First-principles data

Calculations on B-site Ta in BN (F-43m, No. 216) (neutral defect with 2 unpaired electrons) with PBEsol (remark: rough, as a distortion around the defect is nearly unstable; the force constants are rough) yield a Ta–N stretching force constant for the 4 nearest N neighbors of 25.7 eV/Å².